DFT results

[DFT-r2SCAN] As4Ga5InSb2 (Pmm2, no. 25), Ga-site Si (Si_Ga) (site 3 of 5), substituted fraction x = 1/10: energy of substitution = 1.51 eV
[PBEsol+D3(BJ)] Mg2Ag2In, (100) film, about 8 Å thick (on the ordered crystal's own axes), with Hg for the outermost Ag (remark: doubtful): density of states within about 0.2 eV of the Fermi energy = 0.389 states/eV per atom
[PET-OMat-S (machine-learned potential)] CdIn4MnRh6 (Cmmm, no. 65): atomic volume = 16.5 Å^3/atom
[vdW-DF-cx] Ta6PtSn (Pm-3): density of states within about 0.4 eV of the Fermi energy = 1.115 states/eV per atom
[DFT-PBEsol] TiMnPd14 (P4/mmm): density of states within about 0.4 eV of the Fermi energy = 1.095 states/eV per atom, spin polarisation near the Fermi level = 0.48 %, largest on-site spin moment = 3.848 Bohr magnetons
[r²SCAN+SOC] Mg5SrY4 (P4/mmm, no. 123), Y-site Lu (Lu_Y) (next to 8 Mg and 6 Y), substituted fraction x = 1/16: density of states within about 0.4 eV of the Fermi energy = 0.931 states/eV per atom
[DFT-HSE06] Cd2OSe (Cmc21, no. 36), (110) slab, d_slab = 3.6 Å: calculated min. direct gap = 2.938 eV
[DFT-r2SCAN] Ag4Si (P-421c, no. 114), (110) slab, d_slab = 7.7 Å (remark: doubtful): density of states within about 0.2 eV of the Fermi energy = 0.226 states/eV per atom